Simulation summary

ScGaN2 [P3m1], on the lattice of ScInN2 / SevenNet-0 (machine-learned potential) / bulk modulus B 80 GPa
Pb2SnTiO6 [P4mm] / r²SCAN / calculated Eg^dir 2.723 eV
Mn2Fe2PdNi3 [P4mm], -0.75% uniaxial strain along [001] / PBEsol / net magnetic moment μ 1.9 μB per atom
ScGa2AlO6 [R3], +3.6% shear strain between [11-20] and [1-100] / PBE / mean distance to the closest neighbouring atom 1.936 Å / shortest bond length from Sc to its first coordination sphere 2.035 Å / first-shell Sc bond distance (max.) 2.219 Å